Simulation summary

Pd3Zn2 [Cmmm] was studied in DFT (r2SCAN), where its modulus of rigidity (G) equals 40 GPa and its Young's modulus equals 112 GPa. MgBeS2 [Pna21] was studied in DFT (r2SCAN), where its modulus of rigidity (G) equals 35 GPa and its Young's modulus equals 92 GPa. Au3InO6 [C2/m] was studied in DFT (r2SCAN), where its modulus of rigidity (G) equals 41 GPa and its Young's modulus equals 110 GPa. ScAlO3 [P63cm] was studied in DFT (r2SCAN), where its modulus of rigidity (G) equals 112 GPa and its Young's modulus equals 283 GPa. Experimentally, ScAlO3 (perovskite, Pnma) has a shear modulus of 140 GPa (isotropic aggregate).